{"compound": "low-density amorphous structure of InGaZnO4 at 5.24 grams per cubic centimetre", "system": "O atom (bonded to 2 In, 1 Ga and 1 Zn at 1.82 to 2.27 Å), defect-free, quenched sample 7", "method": "r2SCAN", "remark": "such values missed their lab check; a learned potential made the glass", "quadrupole coupling C_Q of ¹⁷O [MHz]": -4.05, "field-gradient asymmetry η": 0.21}